Computed values

At the DFT (r2SCAN) level, a pair made of interstitial H and As on the B site in c-BAs (charge 0, C3v symmetry, local vibrational mode: the 2nd highest of 2, a bend or wag of H across its bond to As, 2-fold degenerate) shows a harmonic wavenumber of 1011 1/cm and a harmonic mode frequency ω (64-site supercell, Brillouin zone sampled at one point) of 994 1/cm.
According to DFT (PBEsol), the band of the antisymmetric Al-N stretch of NH bonded to three Al (one mode per cell) at the reacting site after the step N-H* + Hf(NEtMe)4 → N-Hf(NEtMe)3* + HNEtMe on AlN(10-10) surface with each top-layer Al capped by one NH2 and each top-layer N by one H (A_cell = 0.9 nm²) (remark: the product may have lower forms) has a harmonic wavenumber of 662 1/cm.
According to DFT (PBEsol), the band of the O-H stretch of OH bonded to Ga and In (one mode per cell) at the reacting site before the step O-H* + Si(OEt)4 → O-Si(OEt)3* + EtOH on amorphous InGaZnO4 surface with 6.9 OH groups per nm² (A_cell = 1.2 nm²) (remark: such values missed their lab check in r2SCAN+rVV10; one small patch, and a learned potential made the glass) has a harmonic wavenumber of 3670 1/cm.
At the rev-vdW-DF2 level, the band of the O-H stretch of hydrogen-bonded OH bonded to Si (the 2nd highest in wavenumber of 3 such; one mode per cell) at the reacting site before the step O-H* + (O)2Hf(NEtMe)2* → (O)3Hf(NEtMe)* + HNEtMe (earlier: Hf(NEtMe)4 binds at O-H and loses NEtMe as HNEtMe, then the grafted group loses NEtMe as HNEtMe to another O-H) on amorphous SiO2 with 4.1 OH per nm² (1.5 nm² cell) (remark: such values missed their lab check in r2SCAN+rVV10; one small patch, and a learned potential made the glass) shows a harmonic wavenumber of 3442 1/cm.
At the rev-vdW-DF2 level, the band of the O-H stretch of OH bonded to three Ti (4 modes per cell) on TiN(111) with a full layer of O where the next N would be and H on 1/3 of those O (A_cell = 0.9 nm²) (remark: such values missed their lab check in r2SCAN+rVV10; an idealized termination) shows a harmonic vibrational frequency (intensity-weighted average) of 3648 1/cm.
According to r²SCAN+rVV10, the band of the symmetric N-H stretch of weakly hydrogen-bonded NH2 bonded to Si (mixed with the symmetric N-H stretch of weakly hydrogen-bonded NH2 bonded to Hf and Si; one mode per cell) at the reacting site after the step N-H* + HfCl4 → N-HfCl3* + HCl on amorphous Si3N4 surface terminated with 4.3 NH2 and 4.3 NH groups per nm² (A_cell = 1.2 nm²) (remark: such values missed their lab check in r2SCAN+rVV10; one small patch, and a learned potential made the glass; the product may have lower forms) has a harmonic wavenumber of 3445 1/cm and a harmonic wavenumber after deuteration (H → D) of 2493 1/cm.
At the rev-vdW-DF2 level, the band of the Si-H stretch of SiH bonded to three Si (2 modes per cell) beside the reacting site before the step Si2H6(g) → SiH3* + SiH3* (at two bonded surface atoms (bare Ge and bare Ge)) on otherwise hydrogen-terminated Si(110) surface (A_cell = 1.3 nm²) shows a harmonic vibrational frequency (intensity-weighted average) of 2063 1/cm.
According to rev-vdW-DF2, the band of the in-plane vibration of H bonded to three Ir (the higher in wavenumber of 2 such; one mode per cell) at the reacting site before the step OMe* + H* → MeOH (earlier: MeOH dissociates at a bond to H) on bare Ir(111) (1.0 nm² cell) (remark: such values missed their lab check in r2SCAN+rVV10) has a harmonic wavenumber of 652 1/cm.
At the HSE06 at r²SCAN's lattice level, a pair made of Mn substituting for Ga and B substituting for Ga in GaN (charge +2, Cs symmetry, local vibrational mode: the highest of 8 found about its light atoms) shows a harmonic wavenumber of 948 1/cm.
At the DFT (r2SCAN) level, C on S's site next to C on S's site in 2H-MoS2 in P63/mmc (2H polytype, at the measured lattice, charge -1, D3h symmetry, local vibrational mode: the highest of 5, shared by the defect's C and C) shows a harmonic wavenumber of 710 1/cm and an ω_harm (both defect ¹²C → ¹³C) of 684 1/cm.
At the DFT (PBEsol) level, the band of the umbrella of CH3 bonded to Al and Rh (one mode per cell) at the reacting site after the step AlMe3 → AlMe2* + Me* on bare Rh(111) (1.0 nm² cell) (remark: such values missed their lab check in r2SCAN+rVV10; the product may have lower forms) shows a harmonic wavenumber of 1148 1/cm.
According to DFT (r2SCAN), a pair made of an O vacancy and Al substituting for La in hexagonal La2O3 in #164 (charge +1, at a 6-fold site of O, C1 but nearly Cs symmetry, local vibrational mode: the 2nd highest of 4, mainly a stretch of O-Al) (remark: its lab check passed, but had no case like this) has a harmonic wavenumber of 665 1/cm and a harmonic wavenumber after ¹⁶O → ¹⁸O isotopic substitution of one oxygen atom 1.80 Å from the defect's aluminum of 645 1/cm.